Computed values

According to r²SCAN ΔSCF on r²SCAN+rVV10 geometries, a Nb atom (bonded to 5 Cl, and to O of the surface) of intact adsorbed NbCl5 on (2×2)-O/Ru(0001) (0.25 ML, hcp hollow) (adsorbed at an areal density of 0.99/nm²) (remark: not checked against measurements; less sure for a transition metal in a compound) has a shift in Nb 3d5/2 core ionisation energy (binding energy plus adsorbate-free surface work function) relative to niobium attached to 5 Cl in NbCl5 gas of -4.48 eV, an initial-state Nb 3d5/2 binding energy shift (vs. Nb bound to 5 Cl in gaseous NbCl5, work function of the adsorbate-free surface added) of -1.05 eV and a final-state (FS) term of the Nb 3d5/2 CLS (ref. Nb bound to 5 Cl in NbCl5 gas, adsorbate-free surface WF added) of -3.43 eV.